Calculated properties

Crystal	Case	Theory	Remark	Result
bare (110) face of NiAl	surface Ni atom (bonded to 6 Al and 3 Ni, and to O of the adsorbate; 0.2 Å below the adsorbate-free surface's top heavy atom; one of 2 alike) beside intact adsorbed O3, surface coverage 1.08 nm⁻²	r²SCAN ΔSCF on r²SCAN+rVV10 geometries	its lab check passed, but had no case like this; at best metastable, as a reacted form is lower	Ni 2p3/2 XPS peak position on a Fermi-referenced binding-energy scale calibrated with one measured line 852.48 eV; Ni 2p3/2 BE shift from the substrate signal -0.39 eV; initial-state Ni 2p3/2 chemical shift referenced to the substrate signal -0.31 eV; final-state contribution to the Ni 2p3/2 core-level shift relative to the substrate peak -0.08 eV
clean NiSi(010) (Pnma setting, b the shortest axis)	surface Ni atom (bonded to H and 4 Si, and to Si of the adsorbate; 0.2 Å above the adsorbate-free surface's top heavy atom) beside intact adsorbed SiH4, surface coverage 0.89 nm⁻²	r²SCAN ΔSCF on r²SCAN+rVV10 geometries	its lab check passed, but had no case like this; the thin slab distorts; the surface is metastable, as it has a lower form; its calibration, in a metal, may not carry over; at best metastable, as a reacted form is lower	Ni 2p3/2 XPS peak position on a Fermi-referenced binding-energy scale calibrated with one measured line 853.41 eV